Computed values

[PBEsol (partly with r2SCAN force constants) + T-matrix and Boltzmann transport] indium phosphide InP, Ti dopant on an In site, q = +1, n_def = 1 × 10²⁰ cm⁻³, no scattering by free carriers (remark: the same calculation in r2SCAN missed its lab check on dopants that give free carriers; the defect's scattering is probably a little low): mode-averaged phonon-defect scattering rate at ν = 0.5 THz = 0.10 ns⁻¹, mode-averaged phonon-defect scattering rate at ν = 1 THz = 2.9 ns⁻¹, mode-averaged phonon-defect scattering rate at ν = 1.5 THz = 27 ns⁻¹, mode-averaged phonon-defect scattering rate at ν = 2 THz = 54 ns⁻¹, mode-averaged phonon-defect scattering rate at ν = 3 THz = 78 ns⁻¹
[a collision-limit estimate on ωB97M-V//PBE0-D3(BJ)] the gas-phase reaction [Mg(OH)2]2 → 2 Mg(OH)2 (remark: not checked against measurements): maximum possible log10 k∞ at 200 °C, k∞ in s⁻¹ = -12.1, maximum possible log10 k∞ at 300 °C, k∞ in s⁻¹ = -6.7, maximum possible log10 k∞ at 400 °C, k∞ in s⁻¹ = -3.0
[ωB97M-V without VV10//ωB97X-D3(BJ)] gaseous RuF2(CO), name: carbonyldifluororuthenium: dipole moment μ = 0.20 D
[r²SCAN] interfacial O in the coincidence cell of Cu(111) on Ta-terminated trigonal Ta₂N(0001), 1 solute per 0.72 nm², 13:9 surface unit cell match, twist angle 13.9°, Ta₂N strain -1.2% and -1.2% (remark: not checked against measurements; an idealized interface, with no sites tried inside the Ta2N; the conductor would break within itself first): free-surface segregation energy (interstitial, bulk Cu reference, solute on the Cu fracture face, negative = binding) = -1.87 eV
[r2SCAN+rVV10] In₂O₃(111) (bixbyite, hydroxylated, bridging OH: 3.4 nm⁻²), C atom (in C9H24HfN3; bonded to 3 H and N; C-N 1.45 Å) of the adsorbed product of the step O-H* + Hf(NEtMe)4 → O-Hf(NEtMe)3* + HNEtMe, θ = 0.56 nm⁻² (remark: the product may have lower forms): smallest bonded C–H distance = 1.09 Å, longest C–H bond = 1.10 Å, height relative to the topmost heavy atom of the surface before adsorption = 4.7 Å
[HSE06 on r2SCAN geometries] amorphous InGaZnO_x (In/Ga/Zn molar ratio 1/3/6), Zn atom (bonded to 3 O; to 4 O without the defect; 1.78 Å from the defect) at an O vacancy (charge 0; the missing O was bonded to 1 In, 2 Ga and 1 Zn; nearest metals Ga at 1.6 Å, Ga at 1.7 Å, Zn at 1.8 Å, In at 2.8 Å and Ga at 3.2 Å) (remark: such values missed their lab check; a learned potential made the glass): C_Q(⁶⁷Zn) = 23.2 MHz
[LDA] Hf₀.₅Zr₀.₅O₂ in the polar orthorhombic Pca2_1 structure with Al replacing 6.25% and Gd replacing 6.25% of the cations, charge-balanced by vacancies on 3.12% of the O sites, no applied stress, one SQS realization with cell contents Hf₁₄Zr₁₄Al₂Gd₂O₆₂ (remark: not checked against measurements): mean high-frequency relative permittivity = 5.16
[GGA-PBEsol] wz-GaN:Li,Si with 12.5% Li and 25% Si as percentages of all cation sites, no applied stress, one SQS realization with cell contents Ga₃₀Si₁₂Li₆N₄₈ (remark: not checked against measurements): unit-cell parameter a = 3.121 Å, c-axis lattice constant = 5.080 Å
[LDA] wz-AlN:Ca,Si with 16.7% Ca and 16.7% Si as percentages of all cation sites, (0001) film, 0% biaxial strain, one Al₃₂Ca₈Si₈N₄₈ SQS, single-domain (remark: not checked against measurements): piezoelectric stress constant e33 = 1.33 C/m2, piezoelectric stress constant e31 = -0.63 C/m2, piezoelectric stress constant e15 = -0.41 C/m2, e31,f piezoelectric coefficient of a substrate-clamped film = -1.12 C/m2
[HSE] MoNiP8 [P-31c], r2SCAN structure (remark: its Fermi surface is small, so slight doping could change this greatly; this method found a gap on its coarse mesh, which may be false): ⟨vF⟩ = 4.43 ×10⁵ m/s
[RPBE//r2SCAN+rVV10] α-cristobalite SiO2(101) with 4.9 single silanols per nm², etch step (*O)3SiBr + HCl(g) → (*O)3SiCl + HBr(g) (HCl replacing Br), 1.63 nm² cell (remark: not checked against measurements): E_ads of the reactant (negative if bound) = -0.13 eV, energy of the separated products relative to the separated reactants = -0.08 eV, reaction energy before product desorption (relative to isolated reactants) = -0.10 eV, desorption energy of the gas-phase product = 0.03 eV
[PBEsol on HSE06 geometries] Ge, vacancy paired with the vacancy, at the measured lattice, charge -2, spin 1, about C2h symmetry, nucleus: Ge with 3 Ge at 2.48 to 2.52 Å, with the most spin, mean of 4 alike (remark: the ground state is unsure; probably depends on the cell's size; the isotropic part lacks core polarization): ⁷³Ge Fermi contact hyperfine interaction = -37.4 MHz, anisotropic ⁷³Ge hyperfine coupling constant b (A∥ = a + 2b) = -1.80 MHz